When K2Hg3Ge2S8 (C2) is calculated with r2SCAN and r2SCAN+rVV10 (remark: signs depend on the cell's orientation), the electro-optic tensor element r61 is 7.83 pm/V, the electro-optic tensor element r12 is 4.95 pm/V, the electro-optic tensor element r43 is -2.98 pm/V, the electro-optic tensor element r63 is 1.58 pm/V, the electro-optic tensor element r41 is 1.15 pm/V and the electro-optic tensor element r52 is 1.05 pm/V.

We ran r2SCAN+SOC on electrons in Sr9Cu2Zn4O14 (C2/m, no. 12) and found that its Seebeck coefficient α for a doping density of 1e+18/cm³ at 600 K is -531 uV/K, its Seebeck coefficient α for a doping density of 1e+19/cm³ at 600 K is -334 uV/K and its Seebeck coefficient α for a doping density of 1e+20/cm³ at 600 K is -148 uV/K.

When CdInPS (R3m, no. 160) is calculated with r2SCAN+rVV10 and r2SCAN, the 11 component of the elastic stiffness tensor in Voigt notation is 108 GPa, the 12 component of the elastic stiffness tensor in Voigt notation is 48.9 GPa, the 13 component of the elastic stiffness tensor in Voigt notation is 43.0 GPa, the 33 component of the elastic stiffness tensor in Voigt notation is 114 GPa, the 44 component of the elastic stiffness tensor in Voigt notation is 21.0 GPa and the 14 component of the elastic stiffness tensor in Voigt notation is -9.5 GPa.

When monazite-type CaSO4 (P21/c) (at 600 K) is calculated with r²SCAN, the lattice thermal conductivity along the a axis is 1.4 W/m-K, the κ_L,b is 1.3 W/m-K and the lattice part of the thermal conductivity along c is 1.3 W/m-K.

When AgZn3GaS5 (P1, no. 1) is calculated with r²SCAN (remark: signs depend on the cell's orientation), the electro-optic tensor element r51 is 0.07 pm/V, the electro-optic tensor element r33 is -0.04 pm/V, the electro-optic tensor element r13 is 0.03 pm/V, the electro-optic tensor element r63 is 0.01 pm/V, the electro-optic tensor element r52 is 0.01 pm/V and the electro-optic tensor element r41 is 0.01 pm/V.

We ran r2SCAN+rVV10 on Ca2Bi2Se5 (P-3m1, no. 164) (absolute temperature 300 K) and found that its median group velocity of heat-carrying phonons along the direction of highest thermal conductivity is 1.3 km/s and its median lifetime of heat-carrying phonons along the direction of highest thermal conductivity is 12 ps.

We ran r²SCAN on farringtonite (magnesium phosphate) and found that its first-neighbor distance r(P–O) is 1.53 angstrom and its first-neighbor distance r(Mg–O) is 1.97 angstrom.

When IrAl3 (P6_3/mmc, no. 194) is calculated with r²SCAN, the first-neighbor distance r(Ir–Al) is 2.47 angstrom.